1. HfZrS2Te2 (Pm, #6): PBE+D3(BJ) mean separation ⟨d⟩ between sulfur and its 3 closest neighbors 2.536 Å
2. ZrSnS4 (C2/m): r²SCAN+D3(BJ) mean separation ⟨d⟩ between sulfur and its 3 closest neighbors 2.574 Å